First-principles data

MgY3N (Pm-3m), neutral N vacancy, 40-atom cell by AM05 => N(E) within ~0.4 eV of EF 0.945 states/eV per atom
Cu4 Sn1 Zn1 (F-43m), Ga_{Sn}, sublattice concentration 1/4 by GGA-PBEsol (remark: doubtful) => substitutional energy 0.26 eV
As1 Se1 Y1 (Pnma), (010) slab, d_slab = 3.9 Å by HSE (remark: doubtful: it includes the strain energy of another functional's geometry) => surface energy 0.52 J/m²
Al4 As3 P1 (P-4m2), Sn_{P}, sublattice concentration 1/4 by GGA-PBEsol => calculated largest energy gap near the Fermi level 0.698 eV, calculated electronic gap between occupied and empty levels 0.000 eV
HfZrAg2 (P4mm), (110) surface, 12.1 Å film by WC (remark: doubtful: it includes the strain energy of another functional's geometry) => surface energy 1.85 J/m²
Ga3 N2 Y7 (P2/m), Al_{Ga} (16-fold site), sublattice concentration 1/6 by HSE => N(E) within ~0.4 eV of EF 0.316 states/eV per atom
S1 Sc1 Se1 (P-1), (100) slab, d_slab = 11.2 Å by HSE (remark: doubtful: the k-mesh, or the interpolation on it, may be too coarse) => calculated band-gap energy 1.35 eV
K2MnCl4Br2 (I4/mmm) by HISS => calculated band-gap energy 1.47 eV
Al8 Cu2 Ni2 Ru1 W3 (Fmmm) by HSE (remark: doubtful: it includes the strain energy of another functional's geometry) => Ru2NiCuAl4–W2NiCuAl4 mixing energy (Pmmm endmembers as reference) 57.98 meV per atom
Pt1 S4 Se2 Sn2 (Cm), free-standing 2D crystal, 2-layer-thick film by r²SCAN+D3(BJ) => hole conductivity effective mass (directional harmonic mean) 0.424 m₀
Fe15 Mn1 (Pm-3m), neutral V_{Fe} (site 2 of 4), 32-atom simulation cell by PBEsol+DMFT => largest persistent d-electron local moment in the paramagnet 2.937 μ_B, largest instantaneous d-shell magnetic moment 3.285 μ_B
1T-PtSe2 (P-3m1), Te substituting for Pt, 1 in 9 by HSE06+D3(BJ) (remark: doubtful: it includes the strain energy of another functional's geometry) => substitutional energy 2.09 eV